Computed values

Crystal, Space group, System, Functional, Remark, me* [m_e], observed
ordered SnZr0.5Ti0.5O3, "P4mm, #99", -, rSCAN, doubtful, 1.22, -
ordered Zr0.5Hf0.5O2, "P-4m2, #115", -, PW91, -, 0.87, -
Ge3Si3N8, C2, +2.4% biaxial strain in the (010) plane, PBE+D3(BJ), -, 0.34, -
SiGe2N4, "P21/m, #11", -, GGA-PBEsol, -, 0.32, -
ZrTiSeS3O2, -, "sheet, +4% biaxial strain in its plane", GGA-PBEsol, doubtful, 0.65, -
NaMnBi, P4/nmm, +0.75% biaxial strain in the (110) plane, TASK, -, 1.32, -
Ta2O5, Pmmn, on the lattice of V2O5, r²SCAN, doubtful, 1.08, -
HfSSe, "C2/m, #12", -, PBE+D3(BJ), doubtful, 0.43, -
HfGeSi4N8, Pm, "+2.4% biaxial strain in the (001) plane, other dimensions held", GGA-PBEsol, -, 0.51, -
TaVO5, "Pm, #6", -, BLYP, doubtful, 0.81, -
ScBi2AlO6, R3, -, GGA-PBEsol, -, 0.57, -
ordered Ge2.5Si0.5N4, "Pm, #6", +2% biaxial strain in the (100) plane, rev-vdW-DF2, -, 0.28, -
Sb2SSeTe, "R3m, #160", +1.5% biaxial strain in the (0001) plane, GLLB-SC, -, 0.26, -
rhombohedral CsGeBr3, -, -, PBE+D3, -, 0.19, -
ordered In0.5Ga0.5Se0.5Te0.5, "R3m, #160", -, r²SCAN+D3(BJ), -, 0.11, -
SiO2, "P1, #1", -, GGA-PBE, -, 1.76, "SiO2 (amorphous): electron mass = 0.5 m_e (film, tunnelling effective mass, thermally grown thin oxide, Fowler-Nordheim tunnelling)"
3C-SiC, F-43m, +2.4% shear strain between [001] and [110], GGA-PBEsol, doubtful, 0.29, "unstrained SiC (zincblende, F-43m): electron mass = 0.31 m_e"
cubic BaTiO3, "Pm-3m, #221", -, SCAN, -, 0.64, BaTiO3 (P4mm): electron mass = 6.5 m_e (n-type)
SrPbHf2O6, I-42m, -, WC, doubtful, 0.45, -
MgZn6O7, "Cm, #8", +0.5% biaxial strain in the (001) plane, RPBE, -, 0.19, -
ordered Ge0.25Si0.75O2, "C2/m, #12", +0.75% biaxial strain in the (010) plane, GGA-PBE, -, 0.41, -
CdGeBr6, R3, -, PBE+D3(BJ), -, 0.54, -
CsYCdSe3, "Cmcm, #63", +2.4% shear strain between [010] and [001], DFT-LDA, doubtful, 0.53, -
MgHgBr4, P-4m2, -, PBE+D3, -, 0.43, -
ordered In0.75Al0.25N, "Pm, #6", -1% uniaxial strain along [100], GGA-PBEsol, -, 0.07, -
ordered PbZr0.5Hf0.5O3, "Fm-3m, #225", -, GGA-PBE, -, 0.26, -
KCu2NbSe4, Ama2, "-2.4% biaxial strain in the (001) plane, other dimensions held", GGA-PBE, doubtful, 1.43, -
ScAlN2, P3m1, -, WC, doubtful, 0.30, -
alpha-NaAlO2, -, +2.4% biaxial strain in the (0001) plane, DFT-LDA, -, 0.37, -
Pb3ZrTi2O9, "Pm, #6", +3% shear strain between [100] and [010], r²SCAN, doubtful, 1.08, -
LaAsS3, "P21/m, #11", -, AM05, -, 0.43, -
InGa5P3As3, P3m1, at 3 GPa, GGA-PBEsol, -, 0.05, -